compound & symmetry & case & functional & remark & result \\
\hline
Pb5HgSe6 & C2/m & -1.5% biaxial strain in the (001) plane & GFN1-xTB (tight binding) & - & E(ε) − E(0) 3.253 meV/atom; average in-plane stress (tensile positive) -1.350 GPa \\
In2GaS & Cmcm & -2% biaxial strain in the (010) plane & DFT (r2SCAN) & doubtful & E(ε) − E(0) 5.967 meV/atom \\
LaPS & #62 & -1.5% uniaxial strain along [100] & PET-MAD-S 1.6 (machine-learned potential) & - & E(ε) − E(0) 1.896 meV/atom; uniaxial stress (tension positive) -1.725 GPa \\
Fe$_{4}$NiGa$_{2}$ & #166 & +1.5% biaxial strain in the (0001) plane, other dimensions held & PET-OMat-S (machine-learned potential) & - & E(ε) − E(0) 6.002 meV/atom; average in-plane stress (tensile positive) 5.096 GPa \\
NaCl-type SnTe & - & -1.6% uniaxial strain along [001] & rVV10 & - & E(ε) − E(0) 3.777 meV/atom; uniaxial stress (tension positive) -1.954 GPa \\
CuIn2Bi & R3m & +2.4% biaxial strain in the (0001) plane, other dimensions held & DFT (r2SCAN) & doubtful & E(ε) − E(0) 9.739 meV/atom \\
HfZrPdS6 & P1 & -1% biaxial strain in the (010) plane & SevenNet-l3i5+D3(BJ) (machine-learned potential) & - & E(ε) − E(0) 1.867 meV/atom; average in-plane stress (tensile positive) -1.507 GPa \\
Sr$_{4}$CrFeO$_{6}$ & #12 & +1.6% uniaxial strain along [001], other dimensions held & MACE-MPA-0 (machine-learned potential) & - & E(ε) − E(0) 1.469 meV/atom; uniaxial stress (tension positive) 1.839 GPa \\